First-principles data

HgMg3Se4 (Amm2) by LDA → E_f -0.97 eV per atom
S3Zr (P21/m), uniaxial strain ε = -2% along [100] by GFN1-xTB (tight binding) (remark: doubtful: it relaxed to a cell whose proportions differ from the given one's by over 8%; without LO-TO splitting) → ω_max(Γ) 457 1/cm; vs experiment: unstrained S3Zr (P21/m): highest zone-centre phonon = 527 cm⁻¹ (298 K, Ag mode, Raman)